Computed values

With r2SCAN+rVV10, we obtain for pyridine adsorbed on clean C54-TiSi2(001) surface (1.57 nm² cell) (remark: the slab has a lower form) a shortest C–Si distance between the molecule and the surface (C in the molecule, Si in the surface) of 1.97 Å, a shortest N–Si distance between the molecule and the surface (N in the molecule, Si in the surface) of 1.95 Å, a shortest N–Ti distance between the molecule and the surface (N in the molecule, Ti in the surface) of 2.29 Å, a maximum C-N bond elongation upon adsorption of 12 % and a total Bader charge of the adsorbed molecule of -1.46 e.